Crystal; System; Functional; Shortest bond from adsorbate O to surface In [Å]; Largest change in C-O bond length on adsorption [Å]; Largest change in O-H bond length on adsorption [Å]
EtOH adsorbed on bare InP(110); undissociated, 0.68 molecules/nm²; r2SCAN+rVV10; 2.31; 0.024; 0.020